Calculated properties

formula & symmetry & case & method & remark & result \\
\hline
BSG dielectric containing four boron atoms per 15 silicon atoms (represented by Si$_{30}$B$_{8}$O$_{72}$) & - & one CO2 molecule, lowest-energy site in one cell, centered 3.32 Å from the nearest atom of the pristine glass, shortest O–O contact 3.08 Å & r2SCAN+rVV10 & not checked against measurements; the glass is a bond-switching model & E$_{sol}$ (vs. free gas, < 0 if bound) -0.46 eV; ZPE correction to E$_{sol}$ 0.02 eV \\
O vacancy in the vicinity of the a-HfO$_{2}$/a-La$_{2}$O$_{3}$ interface & - & 0.4 Å from interface 2 in a-HfO$_{2}$, coordinated by 3 Hf and 1 La & r²SCAN & one site in one model; shallow levels aren't counted; a lower structure may be missing & equilibrium trap charge state with E$_{F}$ at E$_{v}$ of a-La$_{2}$O$_{3}$ 2 e; stable charge q with the Fermi energy at the amorphous La$_{2}$O$_{3}$ conduction-band edge -2 e \\
ordered Hf$_{0.5}$Zr$_{0.5}$O$_{2}$ & #7 & W incorporated on the Hf sublattice, polar orthorhombic phase, Hf and Zr in alternate (001) planes, charge -1, spin 3/2, about C1 symmetry, nucleus: O with 2 Zr at 2.11 to 2.24 Å, 1 W at 2.21 Å and 1 Hf at 2.24 Å, 2.21 Å from the atom with the most spin & r2SCAN on HSE06 geometries & in a test radical the isotropic part was over 25% off the all-electron value & isotropic hyperfine parameter a for ¹⁷O -6.27 MHz; anisotropic ¹⁷O hyperfine coupling constant b (A∥ = a + 2b) 1.31 MHz \\
pristine NiAl(110) & - & ordered monolayer of the thiol C10H5F17S (R-SH → RS* + ½ H2, R = 1H,1H,2H,2H-perfluorodecyl), packing density 2.89 molecules/nm², 1 per supercell & rev-vdW-DF2 & this kind of calculation missed its lab check; such tilts were far too large & tail-group tilt (from surface normal) 47 ° \\
zircon-type ZrSiO$_{4}$ & - & F incorporated on the O sublattice neighboring a missing O atom, charge -2, spin 1/2, about Cs symmetry, nucleus: O with 1 Si at 1.63 Å and 2 Zr at 2.06 to 2.34 Å, 2.34 Å from the atom with the most spin, mean of 2 alike & HSE06 & - & isotropic hyperfine parameter a for ¹⁷O -0.58 MHz; anisotropic ¹⁷O hyperfine coupling constant b (A∥ = a + 2b) -2.21 MHz; ¹⁷O nuclear quadrupole coupling e²Qq/h -3.47 MHz; EFG asymmetry parameter η 0.68; ∫(ρ↑ − ρ↓) dV over the atom's Voronoi cell 0.020 electrons; net p-electron spin within the atom's projector augmented-wave sphere 0.006 electrons \\
P21/c-phase ZrO$_{2}$ with 6.25% of the cation sites taken by Sc and 3.12% of the anion sites taken by H & - & stress-free, Zr$_{30}$Sc$_{2}$O$_{62}$H$_{2}$ SQS supercell, one configuration & r2SCAN+rVV10 & - & effective coordination number around Sc 6.8; d$_{mean}$(Sc), bond length 2.149 Å; effective coordination number around Zr 6.7; d$_{mean}$(Zr), bond length 2.138 Å; effective coordination number around O 3.5; d$_{mean}$(O), bond length 2.140 Å \\
hexagonal Ti$_{3}$SiC$_{2}$ & #194 & O interstitial migration, host C pushed off its site and replaced by O in the relaxed initial state & r2SCAN+rVV10 on rescaled r2SCAN geometries & not checked against measurements; the lowest interstitial has a host atom off its site, which may take a high barrier to reach; reaching this path from the most stable site may cost more & E$_{m}$ in the (001) plane (w/o ZPE) 1.23 eV; migration energy E$_{m}$ within the (001) plane including r2SCAN ZPE 1.21 eV \\
gaseous NbF2Cl2 & - & name: dichlorodifluoroniobium & binary-encounter-Bethe (BEB) theory on G0W0 levels//ωB97X-D3(BJ) & not checked against measurements & Maxwellian-averaged ionization rate coefficient at an electron temperature of 2 eV 2.4e-16 m³/s; Maxwellian-averaged ionization rate coefficient at an electron temperature of 3 eV 2.1e-15 m³/s; Maxwellian-averaged ionization rate coefficient at an electron temperature of 5 eV 1.5e-14 m³/s; Maxwellian-averaged ionization rate coefficient at an electron temperature of 10 eV 8.4e-14 m³/s \\